Computed values

When an O vacancy with added H near the interface of amorphous HfO2 on monolayer WSe2 (z = 2.0 Å into amorphous HfO2, with z = 0 at interface 1) is calculated with HSE06+D3(BJ) (remark: one site in one model; the defect moves or rebonds away from this site; includes a wider rearrangement of the stack; a lower structure may be missing; the passivant doesn't stay bonded at the defect; binding against interstitial H probably comes from the glass's unlike sites, not an attraction; a nearby site is lower; a lower state of another sort isn't counted; an unsure charge correction; not checked against measurements), the binding energy (positive if bound) relative to interstitial H 5.3 Å into the amorphous HfO2 (Fermi level at mid-gap of monolayer WSe2) is 0.47 eV.